| Crystal | Space group | Case | Theory | Remark | Chromium–carbon distance for the 4 closest carbon neighbors [Å] | Stretching force constant between chromium and each of its 4 nearest carbon atoms [eV/Å²] |
|---|---|---|---|---|---|---|
| 4H-SiC | P63mc | Cr on Si's site, 4H polytype, hexagonal (h) Si site, neutral, 2 unpaired electrons | PBEsol | from a small supercell, whose images affect the defect strongly | 1.93 | 10.3 |